Q: What does r2SCAN give for Al<sub>3</sub>BO<sub>6</sub> (P-1, triclinic)?
A: The shear modulus is 160 GPa and the Young's modulus is 386 GPa.

Measurements on Ba2YCu3O7 (Pmmm) find a density of 6.3 g/cm³ (orthorhombic, ceramic, 298 K, theoretical full density, oxygen-deficient O7-y).
Task: estimate the PBE result for YBCO (Ba2YCu3O7).
Answer: crystallographic density D<sub>x</sub> 6.25 g cm⁻³, energy relative to competing phases 32 meV per atom, E<sub>coh</sub> 4.92 eV per atom and density of states at the Fermi energy 0.31 per eV per atom

Q: What does r2SCAN give for Al<sub>2</sub>SnAs<sub>2</sub>Te (R3m, rhombohedral) (non-spin-polarized)?
A: The formation enthalpy is -0.37 eV per atom.

Q: What does r2SCAN give for Li<sub>4</sub>MgNiSn<sub>2</sub> (R3m, rhombohedral)?
A: The V/N is 16.3 Å^3/atom.

Task: estimate the PBE result for Ni2Mn5O12 (C2/m).
Answer: V/N 10.7 Å^3/atom

Q: What does HSEsol give for Cs2ZnBrCl3 (P21/m)?
A: The calculated minimum direct band gap is 5.75 eV, the crystallographic density D<sub>x</sub> is 3.50 g cm⁻³ and the energy relative to competing phases is 12 meV per atom.

Q: What does r²SCAN+rVV10 give for Cs2SrICl3 (Pbcm)?
A: The V/N is 40.9 Å^3/atom.

Q: What does r²SCAN+U give for NaCrTi<sub>2</sub>O<sub>6</sub> (Cmmm, orthorhombic)?
A: The crystallographic density D<sub>x</sub> is 4.02 g cm⁻³ and the energy relative to competing phases is 195 meV per atom.